At the DFT (LDA) level, the ordered In₀.₅Ga₀.₅As₀.₅Sb₀.₅(112̄0) surface [R3m] (8.5 Å slab) shows a mean distance to the nearest neighbour of 2.538 Å, a distance between the film's outermost nuclei of 7.577 Å and a shortest distance between two atoms of 2.438 Å. At the rev-vdW-DF2 level, a sheet of HfSnS4 [C2/m] (2 layers) shows a mean distance to the nearest neighbour of 2.555 Å, a height between the outermost atoms of 8.843 Å and a mean spacing of the layers of 5.899 Å. At the DFT-PBEsol level, the ordered In₀.₇₅Al₀.₂₅P₀.₅As₀.₅(010) surface [Cm] (6.2 Å slab) shows a mean distance to the nearest neighbour of 2.478 Å, a distance between the film's outermost nuclei of 4.837 Å and a shortest distance between two atoms of 2.334 Å. According to DFT-PBE, the ZnBa₃P₂S(110) surface [P4/mmm] (9.9 Å slab) has a mean distance to the nearest neighbour of 2.724 Å, a distance between the film's outermost nuclei of 6.687 Å and a shortest distance between two atoms of 2.215 Å. According to DFT-PBEsol, the ordered Sn₀.₅Ge₀.₅O₂(100) surface [Cmmm] (12.9 Å slab) has a mean distance to the nearest neighbour of 1.909 Å, a distance between the film's outermost nuclei of 12.57 Å and a shortest distance between two atoms of 1.798 Å. According to DFT-r2SCAN, the Pd₂CaAs₂(100) surface [I4/mmm] (4.3 Å slab) has a mean distance to the nearest neighbour of 2.522 Å, a distance between the film's outermost nuclei of 2.561 Å and a shortest distance between two atoms of 2.440 Å. According to DFT-PBE, the 2H delafossite AlAuO₂(112̄0) surface (5.9 Å slab) has a mean distance to the nearest neighbour of 1.864 Å, a distance between the film's outermost nuclei of 5.245 Å and a shortest distance between two atoms of 1.789 Å. According to DFT-PBE, the (110) surface of PtNiAl2 [Pmmm] (4.2 Å film) has a mean distance to the nearest neighbour of 2.505 Å, a distance between the film's outermost nuclei of 2.205 Å and a shortest distance between two atoms of 2.470 Å.